Simulation summary

## InN (P-6m2)
MS-B86bl results
density of states within about 0.2 eV of the Fermi level: 0.153 states/eV per atom
mean Fermi velocity: 3.945 10⁵ m/s

## CrNb6 (C2/m, no. 12), +1% uniaxial deformation along [100], cell otherwise fixed
r²SCAN+rVV10 results
density of states within about 0.2 eV of the Fermi level: 1.218 states/eV per atom
energy relative to the unstrained cell: 1.298 meV/atom
uniaxial stress, positive in tension: 2.371 GPa

## WC-type TaC (P-6m2), +1.12% shear strain between [11-20] and [1-100]
WC results
density of states within about 0.2 eV of the Fermi level: 0.830 states/eV per atom
mean Fermi velocity: 3.666 10⁵ m/s

## Pd2Tl3 (P-3m1, no. 164), -2.4% isotropic strain within the (10-10) plane
optB88-vdW results
density of states within about 0.2 eV of the Fermi level: 0.301 states/eV per atom

## BaPtZn3 (I4mm, no. 107)
r²SCAN results
density of states within about 0.2 eV of the Fermi level: 0.479 states/eV per atom
Drude plasma energy (mean over directions): 5.072 eV
Drude plasma energy (in the basal plane): 5.499 eV
Drude plasma energy (along c): 4.086 eV
resistivity times mean free path, ρλ (mean over directions): 13.05 10⁻¹⁶ Ω m²
resistivity times mean free path, ρλ (in the basal plane): 11.39 10⁻¹⁶ Ω m²

## Z phase (CrNNb), +1% uniaxial strain parallel to [001]
OFR2 results
density of states within about 0.2 eV of the Fermi level: 0.376 states/eV per atom
energy relative to the unstrained cell: 1.516 meV/atom
uniaxial stress, positive in tension: 4.536 GPa

## Cu3Ti2 (C2/m, no. 12), at the lattice parameters of Ti2Pd3
rev-vdW-DF2 results
density of states within about 0.2 eV of the Fermi level: 1.242 states/eV per atom

## Nb7Ta2 (C2/m, no. 12)
r²SCAN results
density of states within about 0.2 eV of the Fermi level: 1.396 states/eV per atom

## GeRu4Si3Sr2 (Amm2, no. 38), external pressure of 2.5 GPa
r²SCAN results
density of states within about 0.2 eV of the Fermi level: 0.357 states/eV per atom

## HfNb5 (C2/m, no. 12), -1.5% uniaxial strain parallel to [100]
r²SCAN results
density of states within about 0.2 eV of the Fermi level: 1.385 states/eV per atom

## Ti2WPd (P4/mmm)
PBEsol results
density of states within about 0.2 eV of the Fermi level: 0.701 states/eV per atom
mean Fermi velocity: 3.610 10⁵ m/s
shear modulus (Hill average): 69.52 GPa
Young's modulus (Hill average): 185.7 GPa
elastic constant C11: 282.3 GPa
elastic constant C12: 160.6 GPa

## CV2 (P-3m1), -2.4% uniaxial strain along [11-20]
r²SCAN results
density of states within about 0.2 eV of the Fermi level: 0.394 states/eV per atom
energy relative to the unstrained cell: 7.447 meV/atom
uniaxial stress, positive in tension: -9.473 GPa

## ZrCuIn (P63mc)
HSE12s results
density of states within about 0.2 eV of the Fermi level: 0.243 states/eV per atom

## La2AgAuIn2Ga4 (C2), -1.6% biaxial strain in the (001) plane
r²SCAN+SOC results
density of states within about 0.2 eV of the Fermi level: 0.295 states/eV per atom

## N4NbTi3 (Pmmm, no. 47), at the lattice parameters of HfTi3N4
PBEsol+SOC results
density of states within about 0.2 eV of the Fermi level: 0.429 states/eV per atom

## Ag, -1.5% isotropic strain within the (111) plane
r²SCAN results
density of states within about 0.2 eV of the Fermi level: 0.253 states/eV per atom
mean Fermi velocity: 14.83 10⁵ m/s
Drude plasma energy (mean over directions): 9.393 eV
Drude plasma energy (in the basal plane): 9.428 eV
Drude plasma energy (along c): 9.323 eV
resistivity times mean free path, ρλ (mean over directions): 8.439 10⁻¹⁶ Ω m²
expt.: unstrained Ag (Fm-3m): plasma energy 9.1 eV (Drude model parameter), plasma energy 9.2 eV (optical constants), plasma energy 9.1 eV (300 K, infrared Drude fit)

## Ba2Cd3Ge4Mg (C222, no. 21), -1% isotropic strain within the (001) plane
PBEsol results
remark: doubtful
density of states within about 0.2 eV of the Fermi level: 0.367 states/eV per atom

## GaNbNi6 (P4/mmm, no. 123)
BEEF-vdW results
density of states within about 0.2 eV of the Fermi level: 0.234 states/eV per atom

## Pd4Au4Ge (I4/mmm)
WC results
density of states within about 0.2 eV of the Fermi level: 0.401 states/eV per atom

## AlAs2In2N (P3m1, no. 156)
HSE06 results
density of states within about 0.2 eV of the Fermi level: 0.059 states/eV per atom

## CGeTaZr (P-6m2, no. 187), at the lattice parameters of HfZrCGe
TM results
density of states within about 0.2 eV of the Fermi level: 0.564 states/eV per atom

## Ca2AuPd (Fm-3m)
HSE06 results
density of states within about 0.2 eV of the Fermi level: 0.338 states/eV per atom

## RuTaVW (P4mm, no. 99), -4.5% uniaxial deformation along [110], cell otherwise fixed
PBEsol results
density of states within about 0.2 eV of the Fermi level: 0.497 states/eV per atom
mean Fermi velocity: 3.662 10⁵ m/s
energy relative to the unstrained cell: 41.72 meV/atom
uniaxial stress, positive in tension: -20.72 GPa

## SSc3Se2 (Immm, no. 71), +2% uniaxial strain parallel to [001]
BLYP results
density of states within about 0.2 eV of the Fermi level: 0.576 states/eV per atom

## SeTeZr (P-3m1, no. 164)
r²SCAN+D3(BJ) results
density of states within about 0.2 eV of the Fermi level: 0.223 states/eV per atom

## Ge3Nb4Sn (Pm, no. 6)
r²SCAN results
density of states within about 0.2 eV of the Fermi level: 0.613 states/eV per atom

## Cu2MgY (Fm-3m, no. 225)
revTPSS results
density of states within about 0.2 eV of the Fermi level: 0.812 states/eV per atom
mean Fermi velocity: 4.511 10⁵ m/s

## Nb2InC (R-3m)
r²SCAN results
density of states within about 0.2 eV of the Fermi level: 0.463 states/eV per atom
mean Fermi velocity: 4.673 10⁵ m/s
Drude plasma energy (mean over directions): 4.489 eV
Drude plasma energy (in the basal plane): 4.441 eV
Drude plasma energy (along c): 4.583 eV
resistivity times mean free path, ρλ (mean over directions): 13.62 10⁻¹⁶ Ω m²

## Fe5Ga (Cmmm, no. 65), +0.8% isotropic strain within the (001) plane
MS-PBEl results
density of states within about 0.2 eV of the Fermi level: 0.581 states/eV per atom
spin polarisation near the Fermi level: -19.02 %
largest spin moment on one atom: 2.593 μB

## Pt3SeS3Te2 (P3m1), +2.4% biaxial strain in the (0001) plane, other dimensions held
rVV10 results
density of states within about 0.2 eV of the Fermi level: 0.431 states/eV per atom
energy relative to the unstrained cell: 15.71 meV/atom
mean in-plane stress, positive in tension: 4.589 GPa

## CuSn2 (Fm-3m)
PBEsol results
remark: doubtful
density of states within about 0.2 eV of the Fermi level: 0.499 states/eV per atom
mean Fermi velocity: 10.73 10⁵ m/s

## LaPdGe2Si (I4mm), +2% biaxial strain in the (100) plane
MS2 results
density of states within about 0.2 eV of the Fermi level: 0.254 states/eV per atom